(110)-oriented MgSc3Fe2 surface in No. 123, 4.4 Å film
functional: HSE06
calculated band gap: 0.00 eV

(100)-oriented HfCo4Ge6 surface in No. 121, 9.2 Å film
functional: HSE03
calculated band gap: 0.00 eV

(101)-oriented VMo2B2 surface in No. 127, 8.2 Å film
functional: LDA
calculated band gap: 0.00 eV

(10-10)-oriented ZrGe2O6 surface in No. 162, 12.7 Å film
functional: HSEsol
calculated band gap: 4.56 eV

PtPd2Ge4 in No. 166
functional: HSE03
calculated band gap: 0.00 eV

ordered Sn0.25Ge0.75S0.5Te0.25Se0.25 in No. 8
functional: r2SCAN
calculated band gap: 0.18 eV

ordered Sc0.2In0.8N, (100)-oriented film, about 7 Å thick ({310} on the underlying cubic axes)
functional: HSE06
calculated band gap: 0.63 eV

MgCd2S3, (10-10) film, about 10 Å thick ({211} on the underlying cubic axes)
functional: LDA
calculated band gap: 0.52 eV

Fe3NiB2 in No. 42
functional: optB86b-vdW
calculated band gap: 0.00 eV

Ti2FePdSb2 in No. 122
functional: HSE06
calculated band gap: 1.14 eV

ZrIn3, (100)-oriented film, about 11 Å thick, with Mg for the outermost In
functional: HSE06
calculated band gap: 0.00 eV

In5NP3As in Cm, (010) surface, 6.1 Å film
functional: HSE06
calculated band gap: 1.50 eV

(100)-oriented ordered CuIn0.5Al0.5Te2 surface in No. 82, 15.2 Å film
functional: PBEsol
calculated band gap: 0.81 eV

(110)-oriented Mg2ZnO3 surface in No. 36, 9.8 Å film
functional: PBEsol+D3(BJ)
calculated band gap: 2.51 eV

(10-10)-oriented Ti3Ni3GeSi2 surface in No. 189, 21.0 Å film
functional: HSEsol
calculated band gap: 0.00 eV

Mn2AlZn in No. 123
functional: PBEsol
calculated band gap: 0.00 eV